{"formula": "trigonal Fe5Ge3Mn", "sg": "P-31m", "xc": "r2SCAN", "mass density [g cm⁻³]": 8.10, "decomposition energy (negative if stable) [meV per atom]": 106, "cohesive energy per atom [eV/atom]": 4.23, "density of states at the Fermi level [per eV per atom]": 0.60}
{"formula": "orthorhombic MnMoZr", "sg": "Cmcm", "xc": "r2SCAN", "mass density [g cm⁻³]": 7.87, "decomposition energy (negative if stable) [meV per atom]": 54, "cohesive energy per atom [eV/atom]": 4.95, "density of states at the Fermi level [per eV per atom]": 0.76}
{"formula": "tetragonal Ag5Al2Mg", "sg": "I4/mmm", "xc": "r2SCAN", "mass density [g cm⁻³]": 7.65, "decomposition energy (negative if stable) [meV per atom]": 34, "density of states at the Fermi level [per eV per atom]": 0.21}
{"formula": "orthorhombic AlAs3Sr3", "sg": "Cmce", "measured": "AlAs3Sr3 (orthorhombic): density 4.29 g/cm³ (200 K, from X-ray cell)", "xc": "r²SCAN+rVV10", "mass density [g cm⁻³]": 4.29, "decomposition energy (negative if stable) [meV per atom]": -41, "cohesive energy per atom [eV/atom]": 3.96}
{"formula": "monoclinic InO4W", "sg": "P2/c", "xc": "r2SCAN", "mass density [g cm⁻³]": 8.33, "decomposition energy (negative if stable) [meV per atom]": 73, "cohesive energy per atom [eV/atom]": 5.63, "density of states at the Fermi level [per eV per atom]": 0.26}
{"formula": "orthorhombic As2K8Te", "sg": "Immm", "xc": "r²SCAN+rVV10", "mass density [g cm⁻³]": 2.53, "decomposition energy (negative if stable) [meV per atom]": 2, "cohesive energy per atom [eV/atom]": 2.12}
{"formula": "2H-copper aluminum oxide", "sg": "P63/mmc", "measured": "CuAlO2 (rhombohedral, R-3m): density 5.104 g/cm³ (X-ray)", "xc": "r2SCAN", "mass density [g cm⁻³]": 5.14, "decomposition energy (negative if stable) [meV per atom]": -27, "cohesive energy per atom [eV/atom]": 5.58}
{"formula": "orthorhombic Cl2KO4Sb3", "sg": "Amm2", "xc": "r²SCAN+rVV10", "mass density [g cm⁻³]": 4.99, "decomposition energy (negative if stable) [meV per atom]": 27, "cohesive energy per atom [eV/atom]": 3.90}
{"formula": "tetragonal ditantalum boride", "sg": "I4/m", "case": "nonmagnetic calculation", "measured": "Ta2B (tetragonal, I4/mcm): density 15.2 g/cm³", "xc": "r2SCAN", "mass density [g cm⁻³]": 15.20, "cohesive energy per atom [eV/atom]": 7.96, "density of states at the Fermi level [per eV per atom]": 0.449}
{"formula": "rhombohedral H6Na2O6Zr", "sg": "R-3", "xc": "r²SCAN+rVV10", "mass density [g cm⁻³]": 2.79, "decomposition energy (negative if stable) [meV per atom]": 20, "cohesive energy per atom [eV/atom]": 4.40}
{"formula": "wurtzite-stannite CdCu2S4Si", "measured": "density 4.2621 g/cm³ (low-temperature, orthorhombic, X-ray density)", "xc": "r2SCAN", "mass density [g cm⁻³]": 4.30, "cohesive energy per atom [eV/atom]": 3.81}
{"formula": "orthorhombic LiSrTl4", "sg": "Cmcm", "xc": "r2SCAN", "mass density [g cm⁻³]": 9.20, "decomposition energy (negative if stable) [meV per atom]": 15, "cohesive energy per atom [eV/atom]": 2.24, "density of states at the Fermi level [per eV per atom]": 0.39}
{"formula": "triclinic InLa3Te6", "sg": "P-1", "xc": "r²SCAN+rVV10", "mass density [g cm⁻³]": 6.27, "decomposition energy (negative if stable) [meV per atom]": 53, "cohesive energy per atom [eV/atom]": 4.51}
{"formula": "tetradymite (Bi2STe2)", "measured": "density 7.3 g/cm³ (tetradymite, natural mineral)", "xc": "rev-vdW-DF2", "mass density [g cm⁻³]": 7.36, "decomposition energy (negative if stable) [meV per atom]": -14}
{"formula": "AgCuHgSiS4", "sg": "Pc", "xc": "r²SCAN+rVV10", "mass density [g cm⁻³]": 5.36, "decomposition energy (negative if stable) [meV per atom]": -3, "cohesive energy per atom [eV/atom]": 3.60}
{"formula": "orthorhombic Be4Ru", "sg": "Cmcm", "xc": "r2SCAN", "mass density [g cm⁻³]": 5.01, "decomposition energy (negative if stable) [meV per atom]": 57, "cohesive energy per atom [eV/atom]": 4.59, "density of states at the Fermi level [per eV per atom]": 0.27}
{"formula": "tetragonal Pd4Y", "sg": "P4/m", "xc": "r2SCAN", "mass density [g cm⁻³]": 10.21, "decomposition energy (negative if stable) [meV per atom]": 12, "cohesive energy per atom [eV/atom]": 4.80, "density of states at the Fermi level [per eV per atom]": 0.56}
{"formula": "hexagonal KNbSe2", "sg": "P63/mmc", "xc": "r²SCAN+rVV10", "mass density [g cm⁻³]": 5.33, "decomposition energy (negative if stable) [meV per atom]": 7, "cohesive energy per atom [eV/atom]": 4.47}
{"formula": "monoclinic KLiO2Zn", "sg": "C2/m", "xc": "r²SCAN+rVV10", "mass density [g cm⁻³]": 3.82, "decomposition energy (negative if stable) [meV per atom]": -31, "cohesive energy per atom [eV/atom]": 3.72}
{"formula": "rhombohedral CrF6Rb", "sg": "R-3", "xc": "r²SCAN+U", "mass density [g cm⁻³]": 3.49, "decomposition energy (negative if stable) [meV per atom]": -53}
{"formula": "orthorhombic BaIn2Te4", "sg": "Cccm", "xc": "r2SCAN", "mass density [g cm⁻³]": 5.33, "decomposition energy (negative if stable) [meV per atom]": -54, "cohesive energy per atom [eV/atom]": 3.26}
{"formula": "Ga2SbP", "sg": "R3m", "xc": "r2SCAN", "mass density [g cm⁻³]": 4.97, "decomposition energy (negative if stable) [meV per atom]": 91, "cohesive energy per atom [eV/atom]": 3.19}
{"formula": "orthorhombic Cu2NiO6Te", "sg": "I212121", "xc": "r²SCAN+U", "mass density [g cm⁻³]": 6.24, "decomposition energy (negative if stable) [meV per atom]": 15}
{"formula": "BeHgSn2As4", "sg": "I-42m", "xc": "r²SCAN+rVV10", "mass density [g cm⁻³]": 6.27, "decomposition energy (negative if stable) [meV per atom]": 16, "cohesive energy per atom [eV/atom]": 3.11}